We ran RPBE on rescaled r2SCAN geometries on a self-supporting film (orientation (001), thickness 2.34 nm) of TaAs in I4_1md, No. 109 (16-atomic-layer slab, asymmetrically terminated with tantalum on top, at 300 K, conduction along the high-conductance in-plane <100> axis) (remark: not checked against measurements; a lower magnetic state may have been missed; the relaxation wasn't fully converged) and found that its ballistic Landauer conductance per width is 7.49 G₀/nm, its Sharvin conductance per unit area is 0.245 ×10¹⁵ S/m², its area-normalized ballistic conductance relative to bulk is 6.06, its relative conductivity σ/σ_bulk (constant-τ approximation, same τ for both) is 4.40 and its percentage of ballistic conductance carried by majority-spin electrons is 49 %.